Simulation summary

Crystal & Space group & Case & Method & Remark & Result & expt. \\
\hline
β-silicon nitride & - & C atom occupying a N lattice site (C$_{N}$) (site 2 of 2), 6.25% C doping & HSE06@PBE & - & calculated largest E$_{g}$ near the Fermi energy 3.126 eV; calculated HOMO-LUMO energy gap ΔE$_{HL}$ 1.919 eV; net magnetic moment of the simulation cell (spin only) 1 μB; largest local magnetic moment (spin contribution) 0.226 μB & undoped Si3N4 (amorphous): band gap = 5.0 eV (stoichiometric) \\
Si$_{4}$SnGe$_{3}$ & Pm-3m & - & AM05 & - & density of states within about 0.4 eV of the Fermi energy 0.575 states/eV per atom & - \\
MnFe$_{6}$ & C2/m & - & SevenNet-l3i5 (machine-learned potential) & - & G$_{H}$ 95.47 GPa; VRH Young's modulus 259.2 GPa; Hill-averaged Poisson ratio 0.357; longitudinal wave velocity of the polycrystalline aggregate 7.086 km s⁻¹; speed of sound (shear waves, polycrystal) 3.338 km s⁻¹; elastic Debye temperature θ$_{D}$ 506.1 K & - \\
Ni$_{2}$Ag$_{3}$ & C2/m & - & revPBE & doubtful: it includes the strain energy of another functional's geometry & enthalpy of formation 0.23 eV/atom & - \\
NaI & Fm-3m & Ag substituting for Na, 1 in 16 & PBEsol & - & lattice constant a 6.378 Å; average nearest-neighbor distance at the 6-coordinate dopant site 3.066 Å; change in average atomic volume -1.321 % & - \\
W2S3Se & P2/m & sheet, 1 layer & LDA & doubtful & ionization energy 5.98 eV & - \\
Fe$_{2}$Co & Fmmm & (1 0 0) surface plane, 7.1-Å-thick slab & PBE & - & calculated band gap E$_{g}$ 0.00 eV & - \\
WMoGeSi$_{3}$ & P4mm & (1 1 0) surface plane, 6.8-Å-thick slab & PBEsol & - & density of states within about 0.2 eV of the Fermi energy 0.666 states/eV per atom & - \\
magnesium oxide & - & N atom occupying an O lattice site (N$_{O}$), 1 in every 16 substituted & PBEsol & - & lattice constant a 4.228 Å; average nearest-neighbor distance at the 6-coordinate dopant site 2.129 Å; change in average atomic volume 0.967 % & - \\
hcp Hf & P63/mmc & (0001) surface, 12.6 Å film & PBE & - & mean nearest-neighbour distance 3.033 Å; slab thickness between the outermost nuclei 9.882 Å; closest atom–atom distance 2.998 Å & - \\
FeCo$_{3}$B$_{2}$ & Fmm2 & - & PBE & - & density of states within about 0.2 eV of the Fermi energy 0.963 states/eV per atom; spin polarization around the Fermi energy -49.72 %; largest local magnetic moment (spin contribution) 2.113 μB & - \\
Rb8SeS3 & Pm-3m & - & PBE & - & bulk elastic modulus 15 GPa & - \\
alpha-PbO2-type GeO2 & Pbcn & (001) surface, 4.8 Å film & PBEsol & - & E$_{vac}$ − E$_{CBM}$ 4.91 eV & - \\
Tl3AsSe2S & Cm & (010) surface, 9.6 Å film & r2SCAN & - & mean nearest-neighbour distance 2.618 Å; slab thickness between the outermost nuclei 8.581 Å; closest atom–atom distance 2.257 Å & - \\
AlCo & P-6m2 & (11-20) surface plane, 8.1-Å-thick slab & PBEsol & - & density of states within about 0.2 eV of the Fermi energy 0.834 states/eV per atom; spin polarization around the Fermi energy -34.32 %; largest local magnetic moment (spin contribution) 1.047 μB & - \\
Li3Ag3Sn2 & Pmm2 & Sb substituting for Sn (site 1 of 2), 1 in 8 & PET-MAD-S 1.6 (machine-learned potential) & - & substitutional energy -0.39 eV & - \\